Computed values

ScAsSe<sub>2</sub>Te in R3m, #160 (lattice parameters set to ScSbSe<sub>2</sub>Te values) was studied in PBE+D3(BJ), where its calculated minimum direct energy gap equals 0.902 eV. PbCdTe<sub>2</sub> in I4/mcm, #140 was studied in HSE06@PBE, where its calculated minimum direct energy gap equals 0.804 eV. MgCdZn<sub>2</sub>O<sub>4</sub> in Amm2, #38 was studied in PBEsol, where its calculated minimum direct energy gap equals 0.662 eV. When CaCl2 (Pnnm) is measured, the band gap is 10.5 eV (single crystal, XPS and quantum yield). Within HSE06@PBE, orthorhombic CaCl<sub>2</sub> in Pnnm, #58 is found to have a calculated minimum direct energy gap of 7.240 eV.